Computed values

Calculations on Ag$_{2}$RbKCs$_{2}$Sb$_{2}$ in Pm with DFT (LDA) yield a CBM effective mass of 0.52 m_e.